According to TPSS, As5Bi3 in R3m has a calculated energy band gap of 0.00 eV.
According to r2SCAN+D3(BJ)-ATM, LaSc2LuO6 in R3 (remark: without LO-TO splitting) has a maximum zone-center phonon frequency (no LO-TO splitting) of 672 cm-1.
At the revPBE+D3(BJ) level, O2SnZn in P4mm (remark: doubtful) shows a CBM effective mass of 0.32 m_0.
According to PET-OMat-S (machine-learned potential), Ge6Ni7Ti4 in Im-3m (remark: without LO-TO splitting) has a maximum zone-center phonon frequency (no LO-TO splitting) of 279 cm-1.
At the PET-OMat-S (machine-learned potential) level, AgCuInNi3 in P-6m2 shows a heat of formation of 0.15 eV atom⁻¹.
At the PET-OMat-S (machine-learned potential) level, NbSi4Ti3 in Pmmm shows a V/N of 15.1 Å3/atom.
According to GGA-PBEsol, 6H-SZn (initialized in form 2 of P63mc) has a calculated smallest valence-to-conduction band gap at the same k-point of 2.108 eV. When it is measured, the band gap is 3.84 eV (6H).
According to r²SCAN, YAlZrO5 in Amm2 (at 6 GPa) has a calculated energy band gap of 4.09 eV.
According to PET-OMAD-S (machine-learned potential), ZrAl3-type Pd3Tl in I4/mmm (+0.5% biaxial strain in the (110) plane) has a total energy per atom referenced to zero strain of 0.456 meV/atom and a half-trace of the in-plane stress tensor (compression negative) of 0.911 GPa.
According to MACE-MPA-0 (machine-learned potential), pyrochlore La2O7Ti2 in Fd-3m (biaxial ε_∥ = -1%, (001) plane) (remark: without LO-TO splitting) has a maximum zone-center phonon frequency (no LO-TO splitting) of 696 cm-1.
According to MACE-MPA-0 (machine-learned potential), MgSnAs2 in Ima2 has a V/N of 35.4 Å3/atom.
According to DFT-LDA, Mo3Te8W in Pmm2 has a calculated smallest valence-to-conduction band gap at the same k-point of 0.814 eV.
At the GGA-PBE level, HfO4Zr in P-4m2 (at 9 GPa) shows a CBM effective mass of 0.83 m_0.
At the DFT-LDA level, rutile O2V (ε = +3% along [100], all other strain components zero) shows an average DOS within approximately ±0.2 eV of the Fermi level of 0.688 states/eV per atom, a degree of spin polarisation around E_F of 47.78 % and a max. atomic spin moment m_s of 0.856 μ_B.
At the r²SCAN level, In2STe in Fmmm (biaxial ε_∥ = +2%, (010) plane) shows a lattice parameter a of 7.125 Å, a b of 11.59 Å, a lattice constant c of 12.01 Å, a ρ_calc of 5.216 g/cm3, an average nearest-neighbour interatomic distance of 2.854 Å and a shortest Te–X distance (X in the first shell) of 2.829 Å.
At the GGA-PBE level, BiO3Ru in R3c shows an average DOS within approximately ±0.2 eV of the Fermi level of 0.694 states/eV per atom.